Simulation summary

## Hf adatom on a free-standing 1H-WSe2 monolayer containing a single top-layer Se vacancy
HSE06+rVV10 on r2SCAN+rVV10 geometries results
remark: the same calculation in r2SCAN+rVV10 missed its lab check
adsorption energy at the most stable site, relative to the isolated atom (positive = bound): 6.74 eV
energy of the transition state for crossing the sheet, with the free atom as zero: -1.89 eV
ΔE at the most stable site, relative to an adatom on the defect-free sheet: -5.10 eV
transition-state energy for passing through the sheet, relative to an adatom on the pristine sheet: -0.24 eV

## one Y atom on defect-free freestanding single-layer 1H-MoS2
r2SCAN+rVV10 results
remark: this method missed its lab check
adsorption energy at the most stable site, relative to the isolated atom (positive = bound): 2.64 eV
energy of the transition state for crossing the sheet, with the free atom as zero: 1.73 eV
energy at the most stable site relative to bulk Y: 1.69 eV
formation energy of the pass-through transition state, referenced to bulk Y: 6.07 eV

## free-standing defect-free H-phase MoS2 monolayer with one Cu adatom, at 4% biaxial tensile strain
RPBE on r2SCAN+rVV10 geometries results
remark: the same calculation in r2SCAN+rVV10 missed its lab check
adsorption energy at the most stable site, relative to the isolated atom (positive = bound): 1.11 eV
energy of the transition state for crossing the sheet, with the free atom as zero: 1.80 eV

## one magnesium atom on an unsupported InSe monolayer with one selenium vacancy on the upper side
HSE06+rVV10 on r2SCAN+rVV10 geometries results
remark: the same calculation in r2SCAN+rVV10 missed its lab check; a lower state that displaces an atom of the sheet isn't counted
adsorption energy at the most stable site, relative to the isolated atom (positive = bound): 1.24 eV
ΔE at the most stable site, relative to an adatom on the defect-free sheet: -1.10 eV

## Cs atom adsorbed on divacancy-defective free-standing graphene
rev-vdW-DF2 on r2SCAN+rVV10 geometries results
remark: the same calculation in r2SCAN+rVV10 missed its lab check
adsorption energy at the most stable site, relative to the isolated atom (positive = bound): 2.39 eV
energy of the transition state for crossing the sheet, with the free atom as zero: 5.56 eV
ΔE at the most stable site, relative to an adatom on the defect-free sheet: -0.85 eV
transition-state energy for passing through the sheet, relative to an adatom on the pristine sheet: 7.09 eV

## single Co atom on unsupported monolayer hexagonal BN with a six-atom ring hole passivated by 6 H, one per rim atom
HSE06+rVV10 on r2SCAN+rVV10 geometries results
remark: the same calculation in r2SCAN+rVV10 missed its lab check
adsorption energy at the most stable site, relative to the isolated atom (positive = bound): 0.40 eV
energy of the transition state for crossing the sheet, with the free atom as zero: 0.43 eV
ΔE at the most stable site, relative to an adatom on the defect-free sheet: -0.13 eV
transition-state energy for passing through the sheet, relative to an adatom on the pristine sheet: 0.69 eV

## one Cd atom on free-standing monolayer h-BN with a divacancy
rev-vdW-DF2 on r2SCAN+rVV10 geometries results
remark: the same calculation in r2SCAN+rVV10 missed its lab check
adsorption energy at the most stable site, relative to the isolated atom (positive = bound): 3.30 eV
energy of the transition state for crossing the sheet, with the free atom as zero: -3.25 eV
ΔE at the most stable site, relative to an adatom on the defect-free sheet: -3.16 eV
transition-state energy for passing through the sheet, relative to an adatom on the pristine sheet: -3.12 eV

## cubic copper [Fm-3m], Ru_Cu-C_i pair, separated by 4.08 Å, 1 host atom adjacent to both, 6 Cu around C, 108-site supercell
r²SCAN results
remark: not checked against measurements; may not be converged with the k-mesh
Eb (positive if bound): 0.022 eV